DFT results

According to RPA@PBEsol, Ti<sub>4</sub>CuHg<sub>3</sub> [I4/mmm] (remark: doubtful: it includes the strain energy of another functional's geometry) has a formation energy per atom of -0.07 eV atom⁻¹. According to DFT-PBEsol, CaAs<sub>2</sub>O<sub>6</sub> [P-31m] has a formation energy per atom of -1.87 eV atom⁻¹. According to BLYP, Cu<sub>2</sub>CdSiSe<sub>2</sub>Te<sub>2</sub> [Fmm2] has a formation energy per atom of -0.26 eV atom⁻¹. According to DFT (LDA), B11 TiAu [P4/nmm] has a formation energy per atom of -0.50 eV atom⁻¹. According to WC, RbAg3Te2 [P-3m1] (remark: doubtful: it relaxed to a cell whose proportions differ from the given one's by over 8%) has a formation energy per atom of -0.23 eV atom⁻¹. At the vdW-DF2 level, BaMgAsF [P4/nmm] shows a formation energy per atom of -2.35 eV atom⁻¹. According to r2SCAN+rVV10, ZrRu<sub>4</sub>Al<sub>3</sub> [P4/mmm] has a formation energy per atom of -0.72 eV atom⁻¹. At the DFT-PBEsol level, B7NP6 [I-4m2] shows a formation energy per atom of -0.37 eV atom⁻¹. At the r2SCAN+SOC level, MoRh<sub>6</sub>Si [P4/mmm] shows a formation energy per atom of -0.33 eV atom⁻¹. At the r2SCAN+SOC level, V4GaSnC2 [P-6m2] shows a formation energy per atom of -0.49 eV atom⁻¹. According to DFT-HSE06, AgRhPt<sub>2</sub>Al<sub>4</sub> [P4mm] has a formation energy per atom of -0.89 eV atom⁻¹. At the MACE-MPA-0 (machine-learned potential) level, Hf<sub>2</sub>CoCuGe<sub>2</sub> [P3m1] shows a formation energy per atom of -0.57 eV atom⁻¹. According to r2SCAN+D3(BJ)-ATM, Mg2Y3In [P-3m1] has a formation energy per atom of -0.34 eV atom⁻¹. According to DFT-HSE06, CdSnS<sub>2</sub> [R-3m] has a formation energy per atom of -0.49 eV atom⁻¹. At the DFT-PBEsol level, Sc<sub>3</sub>SiO [P4/mbm] shows a formation energy per atom of -1.65 eV atom⁻¹. At the DFT-HSE06 level, AlBaPdSi2 [I4mm, tetragonal] shows a formation energy per atom of -0.52 eV atom⁻¹. At the DFT-PBEsol level, Ta<sub>6</sub>AlSi [Pm-3] shows a formation energy per atom of -0.21 eV atom⁻¹. At the r2SCAN+SOC level, Y<sub>2</sub>PtTe [R3m] shows a formation energy per atom of -1.43 eV atom⁻¹. According to DFT-PBEsol, antiperovskite Mn3CuN [Pm-3m] (remark: not the ground state) has a formation energy per atom of -0.17 eV atom⁻¹. According to rMS-RPBEl, Sr4SSe3 [Pmmm] has a formation energy per atom of -2.09 eV atom⁻¹. According to r2SCAN+rVV10, ZnWS<sub>4</sub> [P2/c] has a formation energy per atom of -0.55 eV atom⁻¹. According to DFT-r2SCAN, LaYLuAlO6 [R3] has a formation energy per atom of -3.64 eV atom⁻¹. According to DFT-r2SCAN, Au<sub>4</sub>PdSn<sub>3</sub> [Pmm2] has a formation energy per atom of -0.07 eV atom⁻¹. According to DFT-PBEsol, VMo [P4/nmm] (4 + 4 superlattice) has a formation energy per atom of -0.05 eV atom⁻¹. According to r2SCAN+SOC, ordered NbAs<sub>0.25</sub>P<sub>0.75</sub> [Cm] has a formation energy per atom of -1.03 eV atom⁻¹. According to PET-OMat-S (machine-learned potential), AlB<sub>4</sub>As<sub>5</sub> [R3m] has a formation energy per atom of 0.04 eV atom⁻¹. According to AM05, Hf<sub>6</sub>Nb<sub>2</sub>VIn<sub>3</sub> [Cmmm] (remark: doubtful: it includes the strain energy of another functional's geometry) has a formation energy per atom of -0.13 eV atom⁻¹. According to DFT (LDA), Mg<sub>2</sub>SiS<sub>4</sub> [Fd-3m] (remark: doubtful: it includes the strain energy of another functional's geometry) has a formation energy per atom of -1.15 eV atom⁻¹. At the r2SCAN+SOC level, SrMgAu2 [P4/mmm] shows a formation energy per atom of -0.65 eV atom⁻¹. At the DFT (LDA) level, Mg<sub>3</sub>Ta<sub>2</sub>NbPt<sub>6</sub> [Cmmm] shows a formation energy per atom of -0.79 eV atom⁻¹. At the r2SCAN+SOC level, LiBa<sub>2</sub>AgBr<sub>6</sub> [R3] shows a formation energy per atom of -2.01 eV atom⁻¹. According to MACE-MPA-0 (machine-learned potential), W<sub>2</sub>PtNi [Pmm2] has a formation energy per atom of -0.07 eV atom⁻¹.